Calculated properties

At the ωB97M-V/SMD//B3LYP-D4 level, the third intermediate in the aqueous cleavage of the Si-N bond of Si(NH2)2(OH)-N(SiH3)2 (a cluster model of silicon nitride) by two HF (3 further explicit waters, etchant at 1 mol/L, its parts already together, associative path; at this point: adduct) shows a Wiberg bond order (WBO) of the silicon–nitrogen bond to the leaving group of 0.60, a central Si atomic charge (IAO) of 1.83 e and a charge of the departing N atom in the intrinsic atomic orbital basis of -1.33 e.
According to ωB97M-V/SMD//B3LYP-D4, the second transition state in the aqueous cleavage of the Si-N bond of Si(OPO(OH)2)(OH)2-NHSiH3 (a cluster model of nitride in phosphoric acid) by two HF (3 further explicit waters, etchant at 1 mol/L, its parts already together, associative path; at this point: H transfer) has a Wiberg bond order (WBO) of the silicon–nitrogen bond to the leaving group of 0.63, a central Si atomic charge (IAO) of 1.88 e and a charge of the departing N atom in the intrinsic atomic orbital basis of -1.09 e.
At the ωB97M-V/SMD//B3LYP-D4 level, the first intermediate in the aqueous cleavage of the Si-N bond of Si(NH2)2(OH)-NHSiH3 (a cluster model of silicon nitride) by acid hydrolysis with H3O⁺ (1 further explicit water, etchant at 1 mol/L, associative path; at this point: adduct) shows a Wiberg bond order (WBO) of the silicon–nitrogen bond to the leaving group of 0.75, a central Si atomic charge (IAO) of 1.77 e and a charge of the departing N atom in the intrinsic atomic orbital basis of -1.20 e.
At the ωB97M-V/SMD//B3LYP-D4 level, SiF₃-NHSi(NH₂)₃ (silicon nitride cluster model) + H2O at the first intermediate of H₃PO₄-assisted Si-N cleavage in aqueous solution (3 further explicit waters, etchant at 1 mol/L, associative path; at this point: adduct) shows a Wiberg bond order (WBO) of the silicon–nitrogen bond to the leaving group of 0.76, a central Si atomic charge (IAO) of 1.99 e, a charge of the departing N atom in the intrinsic atomic orbital basis of -1.20 e and a WBI of the newly formed Si–O bond of 0.44.